Computed values

We ran r2SCAN+rVV10 on the reaction C3H9OSi* + H* → C3H10OSi at a full inhibitor layer of (dimethylamino)trimethylsilane (bound by SiMe3(NMe2) + H* → SiC3H9* + C2H7N; 3.1 per nm²) on hydroxylated monoclinic HfO2(-111) slab with a terminal OH density of 2.3 nm⁻² and a bridging OH density of 2.3 nm⁻² (1.31 nm² cell) and found that its d_TS(H–O) of the bond formed in the reaction is 1.20 Å, its d_TS(O–H) of the bond cleaved in the reaction is 1.31 Å, its d_TS(O–Hf) of the bond cleaved in the reaction is 2.50 Å, its lower limit on the imaginary-mode wavenumber at the TS is 1079 cm⁻¹ and its zero-point energy correction to the activation energy is -0.14 eV.